Simulation summary

compound & space group & functional & calculated Eg^dir [eV] \\
\hline
ScTaPd2Sn2 & #160 & PBE & 1.095 \\